First-principles data

indium gallium oxide (amorphous, 1 In per 2 Ga), In atom (neighbours O at 2.11, 2.15, 2.20, 2.31 and 2.63 Å; H at 1.75 Å; nearest metal Ga at 3.10 Å; 1.75 Å from the defect) at interstitial H (charge -1; as H on metal; nearest metals In at 1.8 Å, In at 2.0 Å, Ga at 2.8 Å, In at 3.0 Å and In at 3.6 Å) by r2SCAN ΔSCF (remark: not checked against measurements; a learned potential made the glass; usually not the lowest form at this charge; includes a lasting rearrangement of the glass; without the cell's charged background, about 0.2 eV higher per unit of positive charge) → In 3d core-level shift (CLS) from the mean In binding energy in the pristine film 0.00 eV
reaction of MoO2Cl2 with HCOOH to form MoO2(HCOO)Cl and HCl in the gas phase by PW6B95-D3(BJ)//ωB97X-D3(BJ) (remark: the same calculation in ωB97M-V missed its lab check on activation energies) → singlet TS enthalpy relative to isolated reactants (T = 298 K) 27.7 kJ mol⁻¹
non-crystalline In–Ga–Zn oxide with [In]:[Ga]:[Zn] = 10:1:1, Ga atom (bonded to 5 O; 3.23 Å from the defect) at interstitial H (charge -1; as H on metal; nearest metals In at 1.8 Å, In at 2.0 Å, Ga at 3.2 Å, In at 3.3 Å and Zn at 3.5 Å) by r²SCAN (remark: not checked against measurements; a learned potential made the glass; usually not the lowest form at this charge; without the cell's charged background, about 0.2 eV higher per unit of positive charge; with the core hole its sign may differ) → initial-state ΔBE(Ga 1s) vs. the Ga mean in the defect-free film -0.09 eV, change in the atom's initial-state Ga 1s binding energy on introducing the defect -0.08 eV
gas-phase ligand exchange between MoOCl3 and SiH3N(CH3)2 to form MoO(N(CH3)2)Cl2 and SiH3Cl by ωB97X-D3(BJ) → activation entropy at 298 K and 1 bar relative to the separated reactants on the doublet surface -202.4 J/(mol K), vibrational zero-point component of Δ‡H on the doublet PES referenced to the separated reactants 5.1 kJ mol⁻¹
gaseous N2H4, name: hydrazine by binary-encounter-Bethe (BEB) theory on Hartree-Fock orbitals with an ωB97M-V threshold (remark: not checked against measurements) → electron-impact ionization rate constant (Maxwellian EEDF, T_e = 2 eV) 1.3e-16 m³/s, electron-impact ionization rate constant (Maxwellian EEDF, T_e = 3 eV) 1e-15 m³/s, electron-impact ionization rate constant (Maxwellian EEDF, T_e = 5 eV) 6.6e-15 m³/s, electron-impact ionization rate constant (Maxwellian EEDF, T_e = 10 eV) 3.5e-14 m³/s
phosphorus-doped 2H-WSe2 (P63/mmc) at a doping concentration of 2.0×10²¹ cm⁻³ (6.25% of Se sites), bulk layered crystal, periodic array of neutral dopants, at the undoped r2SCAN+rVV10 lattice, no spin-orbit coupling by r2SCAN on r2SCAN+rVV10 geometries (remark: not checked against measurements; the sampled k-points may miss some valleys) → Fermi energy measured down from the top of the valence band in the dopant-free host with as many holes and a uniform neutralizing background 0.461 eV
Ir(CH2CHCH2)2* → Ir(CH2CHCH2)* + CH2CHCH2* on Al/Ir-terminated IrAl(110) by harmonic transition-state theory on RPBE//rev-vdW-DF2 (remark: a bond is so stretched that an adsorbate may be little more than its pieces; no saddle, and the path may rise further) → log10(k_1/s⁻¹), forward step, T = 200 °C 8.7, log10(k_1/s⁻¹), forward step, T = 300 °C 9.4, log10(k_1/s⁻¹), forward step, T = 400 °C 9.9
zinc-blende SiC, chromium incorporated on the silicon sublattice, charge +2 by r²SCAN → off-centre shift of chromium relative to the lattice site 0.00 angstrom
reaction Al(C2H5)(Cp)* → Al(Cp)* + C2H5* on Al/Ni-terminated NiAl(110) by harmonic transition-state theory on optB88-vdW//rev-vdW-DF2 (remark: the same calculation in rev-vdW-DF2 missed its lab check on barriers) → log10(k_1/s⁻¹), forward step, T = 200 °C 8.1, log10(k_1/s⁻¹), forward step, T = 300 °C 8.7, log10(k_1/s⁻¹), forward step, T = 400 °C 9.2, lg(k_rev/s⁻¹) at 300 °C, site-normalised, unit coverages 8.9
clean cubic TaN(100) in a distorted geometry, surface Ta atom (bonded to H and 5 N; 0.5 Å below the adsorbate-free surface's top heavy atom; one of 3 alike) beside reacted trisilylamine (split into SiH2 (on N and Ta), 3 × H (on Ta) and H4NSi2 (on N and Ta)), coverage 0.65 per nm² by RPBE ΔSCF on r2SCAN+rVV10 geometries (remark: its lab check passed, but had no case like this; the thin slab distorts; the surface is metastable, as it has a lower form; the slab is probably too thin, so it may be 0.4 eV off; its calibration, in a metal, may not carry over; other products may be lower) → binding energy of the Ta 4f7/2 photoemission line (zero at the Fermi level, calibrated using one measured line) 23.50 eV
gallium zinc oxide (amorphous, 1 Ga per 1 Zn), O atom (bonded to 3 Zn; 3.37 Å from the defect) at an O vacancy (charge +2; the missing O was bonded to 1 Ga and 3 Zn; nearest metals Zn at 2.0 Å, Zn at 2.3 Å, Zn at 2.5 Å, Ga at 3.2 Å and Ga at 3.2 Å) by r²SCAN (remark: not checked against measurements; a learned potential made the glass; includes a lasting rearrangement of the glass; without the cell's charged background, about 0.2 eV higher per unit of positive charge; with the core hole its sign may differ) → initial-state ΔBE(O 1s) vs. the O mean in the defect-free film 0.18 eV, change in the atom's initial-state O 1s binding energy on introducing the defect 0.59 eV
calcium osmium boride (Ca2Os3B5) (space group C2), r2SCAN structure, axes b < c < a by HSE06 + Boltzmann transport with a constant relaxation time (remark: the same calculation in r2SCAN missed its lab check on Hall coefficients for a constant mean free path; the mean Hall coefficient's sign depends on the scattering that is assumed) → 295 K ordinary Hall coeff. (low field, avg. over directions, − for electrons, + for holes) 0.500 ×10⁻¹⁰ m³/C
gaseous C2F2, name: difluoroacetylene by binary-encounter-Bethe (BEB) theory on Hartree-Fock orbitals with an ωB97M-V threshold (remark: not checked against measurements) → total electron-impact ionization cross section at 12 eV 0.130 Å², total electron-impact ionization cross section at 15 eV 0.631 Å², total electron-impact ionization cross section at 20 eV 1.31 Å², total electron-impact ionization cross section at 30 eV 2.75 Å², total electron-impact ionization cross section at 50 eV 4.39 Å², total electron-impact ionization cross section at 70 eV 5.02 Å²
GaAs (F-43m) with a substitutional germanium concentration of 1.4×10²¹ cm⁻³ (6.25% of the arsenic sublattice), periodic array of neutral dopants, at the undoped r2SCAN lattice, no spin-orbit coupling by HSE06 on r2SCAN geometries (remark: not checked against measurements) → Fermi level position below the VBM in a rigid-band model of the undoped host with the same number of holes 0.354 eV, DOS(E_F) of the pristine host under equivalent rigid-band hole doping 6.2e+21 per eV per cm³
hydroxylated anatase TiO2(001) surface with 4.7 terminal OH per square nanometre, etch step HCl(g) → Cl (on 1 Ti) + H (on 1 O) (HCl splitting its H-Cl bond, starting over Ti and O), 1.28 nm² cell by ωB97M-V//r2SCAN+rVV10 (remark: not checked against measurements; other bonds change too) → reaction energy of the same dissociation from separated reactants to the lowest-energy product found (bonding may differ from the equation) -0.69 eV
non-crystalline HfF4, top Hf atom (originally bonded to 6 F) carrying 2 HCOO (the surface has 2 F fewer), 1.39 nm² cell by r2SCAN+rVV10 (remark: one site of one small amorphous model) → QTAIM charge of the Hf atom 2.85 e, total Bader charge on the ligands -1.31 e, Δz(Hf), outward positive 0.01 angstrom, minimum bond length of the Hf atom to the surface 2.05 angstrom, number of remaining Hf–surface bonds 3
scission of OSiO* into SiO* and O* on γ-TiAl(110) terminated by Al by harmonic transition-state theory on optB88-vdW//rev-vdW-DF2 (remark: the same calculation in rev-vdW-DF2 missed its lab check on barriers) → log10(k_1/s⁻¹), forward step, T = 200 °C 9.4, log10(k_1/s⁻¹), forward step, T = 300 °C 10.0, log10(k_1/s⁻¹), forward step, T = 400 °C 10.5, lg(k_rev/s⁻¹) at 300 °C, site-normalised, unit coverages 6.1
solid-state VOF3, layered structure, space group P21/c, 4 formula units per primitive cell by rev-vdW-DF2 (remark: the volume may be wrong, to judge by measurements) → ρ 3.024 g/cm^3, unique-axis lattice constant 5.150 angstrom, wavenumber of the lowest-lying optical phonon at the Brillouin zone center 37 cm-1
gas-phase dipolar dissociation e⁻ + C7F8 → C6F5⁻ + CF3⁺ + e⁻, parent molecule: octafluorotoluene by PBE0-D3(BJ)//ωB97X-D3(BJ) (remark: not checked against measurements) → thermochemical threshold at 0 K 10.50 eV
orthorhombic antipolar ZrO2 (space group No. 61, Pbca) containing yttrium on 6.25% and tantalum on 6.25% of its cation sites, clamped to the polar phase's (001) plane at 0% biaxial strain, in its own lowest orientation, one quasi-random Zr28Y2Ta2O64 cell by LDA (remark: not checked against measurements) → shortest cell edge in the pseudocubic setting 4.998 angstrom, middle pseudocubic lattice parameter 5.024 angstrom, length of the longest pseudocubic cell edge 5.216 angstrom
elementary step CH3NH* + * → CH3N* + H* on Mo3Si(110) with Si termination by RPBE//rev-vdW-DF2 → activation energy from the adsorbed reactant 1.46 eV
gas-phase dissociative electron attachment e⁻ + B(allyl)Cl2 → BCl2⁻ + allyl by CCSD(T)//ωB97X-D3(BJ) (remark: not checked against measurements) → thermochemical threshold at 0 K 2.39 eV
wurtzite Al0.75Sc0.25N co-doped with Zn (4.17% of cation sites) and Si (4.17% of cation sites), stress-free, one quasi-random Al32Sc12Si2Zn2N48 cell, single domain by PBEsol (remark: the same calculation in r2SCAN+rVV10 missed its lab check) → piezoelectric tensor component d33 17.5 pm/V, piezoelectric tensor component d31 -6.5 pm/V, piezoelectric tensor component d15 -3.1 pm/V, substrate-clamped piezoelectric response d33,f along c 10.18 pm/V
the B20 CoSi(001) / 2.6 O atoms per nm² / B20 CoSi(001) junction, listed from the bottom up, close-packed rows parallel by LDA + Landauer transport (remark: the same calculation in r2SCAN missed its lab check on sharp joins of pure metals; an idealized interface; may not be converged; sensitive to the cell, as the crystal has few channels; its magnetic state is unsure) → spin-up specific resistance 40.2 fΩ m², specific resistance of the spin-down channel 46.1 fΩ m²